| Compound | Symmetry | Functional | Result | expt. |
|---|---|---|---|---|
| ZnLa<sub>3</sub>O<sub>6</sub> | Cmc2<sub>1</sub>, No. 36 | r2SCAN | D(E<sub>F</sub>) 0.25 per eV per atom | - |
| SrPd4Si | Pmma | r2SCAN | electric field gradient (EFG) V<sub>zz</sub> at strontium nuclei -3.54 ×10²¹ V/m²; Sr-site field-gradient asymmetry parameter 0.29; absolute value of eQV_zz/h at the strontium nucleus 26.1 MHz; highest NQR transition frequency for Sr 4.32 MHz; electric field gradient (EFG) V<sub>zz</sub> at silicon nuclei -1.68 ×10²¹ V/m²; Si-site field-gradient asymmetry parameter 0.15 | - |
| CoEuNaH<sub>6</sub> | F-43m, No. 216 | r2SCAN | Drude plasma energy ħΩ_p 0.56 eV; root-mean-square Fermi velocity 0.98 ×10⁵ m/s; bulk resistivity × electron mean free path 260 ×10⁻¹⁶ Ω m²; charge-current spin polarization P<sub>j</sub> 100 % | - |
| CsBiS2 | R-3m | HSE06 | calculated smallest valence-to-conduction band separation at the same k-point 2.37 eV; bandgap calculated with spin–orbit coupling (SOC) 1.41 eV; calculated E<sub>g</sub>^dir (with SOC) 1.81 eV | CsBiS2 (β, CsSbS2 type, P21/c): band gap 1.43 eV; CsBiS2 (γ): band gap 1.1 eV |
| Lu<sub>2</sub>(CN<sub>2</sub>)<sub>3</sub> (lutetium carbodiimide) | R-3c, No. 167 | r2SCAN | electric field gradient (EFG) V<sub>zz</sub> at nitrogen nuclei 1.66 ×10²¹ V/m²; N-site field-gradient asymmetry parameter 0.49; absolute value of eQV_zz/h at the nitrogen nucleus 0.820 MHz; highest NQR transition frequency for N 0.716 MHz | - |
| ScPtAl | Pnma | r2SCAN | N_3d(E<sub>F</sub>) of Sc in states/(eV·Sc atom) 0.61; N_5d(E<sub>F</sub>) of Pt in states/(eV·Pt atom) 0.13; N_3p(E<sub>F</sub>) of Al in states/(eV·Al atom) 0.37 | - |
| InMnBa<sub>2</sub>Se<sub>5</sub> | Cmc2<sub>1</sub>, No. 36 | HSE06 | calculated band-gap energy 0.00 eV | - |
| CrY<sub>6</sub>Si<sub>2</sub>S<sub>14</sub> | P1, No. 1 | r²SCAN shifted to the HSE06 gap | calculated blueshift of the absorption onset from the bandgap 0.07 eV; photon energy hν at the 10 per micron onset of direct absorption 4.26 eV; direct optical absorption coefficient α at λ = 589 nm 1.5 per μm; photovoltaic efficiency limit of a 0.5 μm film from direct optical transitions 23.1 % | - |
| fransoletite (Ca<sub>3</sub>Be<sub>2</sub>(HPO<sub>4</sub>)<sub>2</sub>(PO<sub>4</sub>)<sub>2</sub>·4H<sub>2</sub>O) | - | r2SCAN | effective mass of electrons 0.52 mₑ | - |
| Y2CoIn | P4/mmm | r2SCAN | maximum ρλ over the transport axes 33.5 ×10⁻¹⁶ Ω m²; charge-current spin polarization P<sub>j</sub> 38 % | - |
| Cs2TlInBr6 | P21/c | r²SCAN+rVV10 | per-atom electron population of the occupied Cs(5p) states 6.0; Cs 5p-band center vs. VBM (occupied states) -7.22 eV; per-atom electron population of the occupied Tl(6s) states 1.9; Tl 6s-band center vs. VBM (occupied states) -3.53 eV; per-atom electron population of the occupied Tl(6p) states 0.9; per-atom electron population of the occupied In(5s) states 0.9 | - |
| RuPdMnO<sub>6</sub> | C2/c, No. 15 | HSE06 | calculated smallest valence-to-conduction band separation at the same k-point 1.66 eV | - |
| InPtAu<sub>2</sub> | P4/mmm, No. 123 | r2SCAN | atomic volume 17.5 Å3/atom | - |
| UPb<sub>2</sub>RbBr<sub>8</sub> | P2/m, No. 10 | HSE06 | calculated band-gap energy 2.12 eV | - |
| Y5SnS4 | I4/m | r2SCAN | reflectivity (450 nm) 31 %; reflectivity (550 nm) 28 %; reflectivity (633 nm) 25 %; reflectivity (650 nm) 24 % | - |
| C<sub>14</sub>H<sub>28</sub>Li<sub>4</sub>O<sub>20</sub> | P-1, No. 2 | r²SCAN+rVV10 shifted to the HSE06 gap | refractive index extrapolated to infinite wavelength 1.66; electronic dielectric constant 2.76; refractive index n (λ = 589 nm) 1.71; long-wavelength refractive-index anisotropy 0.220; Δn at 589 nm 0.268; Abbe number V<sub>d</sub> 17 | - |
| Na<sub>2</sub>Cu<sub>2</sub>P<sub>2</sub>O<sub>7</sub>F<sub>2</sub> | C2/c, No. 15 | r²SCAN+U | absolute value of eQV_zz/h at the copper nucleus 107 MHz; highest NQR transition frequency for Cu 54.5 MHz; electric field gradient (EFG) V<sub>zz</sub> at phosphorus nuclei 5.74 ×10²¹ V/m²; P-site field-gradient asymmetry parameter 0.72; electric field gradient (EFG) V<sub>zz</sub> at fluorine nuclei 8.50 ×10²¹ V/m²; F-site field-gradient asymmetry parameter 0.21 | - |
| Hf4CuSi4 | C2/m | r2SCAN | average Bader charge of Hf 1.39 e; average Bader charge of Cu -0.57 e; average Bader charge of Si -1.25 e | - |
| Tl<sub>4</sub>AsI<sub>7</sub> | C2/m, No. 12 | r²SCAN+rVV10 | atomic volume 40.5 Å3/atom | - |
| GaAsO<sub>4</sub>·H<sub>2</sub>O | C2/c, No. 15 | r2SCAN | n-type DOS effective mass 0.42 mₑ; effective density of states in the conduction band at 300 K 6.8e+18 per cm³; energy separation to the next conduction band 2.23 eV; valence-band hole effective mass 2.4 mₑ; m<sub>h</sub>* (DOS) 2.2 mₑ; 300 K effective density of valence-band states N<sub>V</sub> 8.3e+19 per cm³ | - |
| AgBaLiSiS<sub>4</sub> | I-4, No. 82 | r2SCAN | average Bader charge of Li 0.89 e; average Bader charge of Ag 0.40 e; average Bader charge of Ba 1.52 e; average Bader charge of Si 2.71 e; average Bader charge of S -1.38 e | - |
| Am<sub>2</sub>BaS<sub>4</sub> | Pnma, No. 62 | r²SCAN+rVV10 | D(E<sub>F</sub>) 0.51 per eV per atom | - |
| δ-aluminum oxyhydroxide | Pmn2<sub>1</sub>, No. 31 | HSE06 | calculated band-gap energy 7.86 eV | - |
| TiH<sub>2</sub>Se<sub>2</sub> | C2/m, No. 12 | r²SCAN+rVV10 | per-atom electron population of the occupied Ti(3d) states 2.7; centroid of the occupied Ti 3d PDOS (E<sub>F</sub> = 0) -3.06 eV; per-atom electron population of the occupied H(1s) states 1.0; centroid of the occupied H 1s PDOS (E<sub>F</sub> = 0) -5.54 eV; per-atom electron population of the occupied Se(4p) states 4.5; centroid of the occupied Se 4p PDOS (E<sub>F</sub> = 0) -2.97 eV | - |
| Hg<sub>3</sub>Fr<sub>2</sub>Te<sub>2</sub> | C2/m, No. 12 | r²SCAN+rVV10 | electric field gradient (EFG) V<sub>zz</sub> at francium nuclei 13.7 ×10²¹ V/m²; Fr-site field-gradient asymmetry parameter 0.40; electric field gradient (EFG) V<sub>zz</sub> at tellurium nuclei 30.9 ×10²¹ V/m²; Te-site field-gradient asymmetry parameter 0.80 | - |
| Mg<sub>3</sub>AmP<sub>3</sub> | P6<sub>3</sub>/mmc, No. 194 | r2SCAN | imaginary part of the interband dielectric function at 0.5 eV 4.7; imaginary part of the interband dielectric function at 0.75 eV 4.4; imaginary part of the interband dielectric function at 1 eV 4.4; imaginary part of the interband dielectric function at 1.25 eV 5.6; imaginary part of the interband dielectric function at 1.5 eV 4.7; imaginary part of the interband dielectric function at 2 eV 3.5 | - |
| Ca2Cu3AgAl4 | P-4m2 | r2SCAN | avg. Bader vol. (Ca) 14.1 Å³; avg. Bader vol. (Cu) 25.3 Å³; avg. Bader vol. (Ag) 26.7 Å³; avg. Bader vol. (Al) 13.3 Å³ | - |
| GaIn<sub>2</sub>Sc<sub>3</sub> | P4/mmm, No. 123 | r2SCAN | magnetic moment per atom 0.00 μB per atom | - |
| C9H20N4 | Cmc21 | r²SCAN+rVV10 | average Bader charge of C 0.05 e; average Bader charge of H 0.07 e; average Bader charge of N -0.48 e | - |
| In<sub>2</sub>CuLiSe<sub>4</sub> | I-4, No. 82 | r²SCAN+rVV10 | n-type DOS effective mass 0.13 mₑ; effective density of states in the conduction band at 300 K 1.2e+18 per cm³; energy separation to the next conduction band 1.57 eV; valence-band hole effective mass 1.1 mₑ; m<sub>h</sub>* (DOS) 2.9 mₑ; 300 K effective density of valence-band states N<sub>V</sub> 1.3e+20 per cm³ | - |
| Ga<sub>2</sub>ZnY<sub>3</sub> | P-3m1, No. 164 | r2SCAN | shear modulus 41.3 GPa; Young's modulus 104 GPa; Poisson ratio (ν) 0.25; ρ<sub>calc</sub> 5.77 g/cc; hydrostatic bulk modulus 70.0 GPa; universal anisotropy index A^U 1.1 | - |
| Zr<sub>3</sub>PN | Cmcm, No. 63 | r2SCAN | absorption cross section per unit volume of a small sphere in water from 400 to 700 nm 18 μm²/μm³; absorption cross section per unit volume of a small sphere in water from 700 to 1350 nm 4.6 μm²/μm³ | - |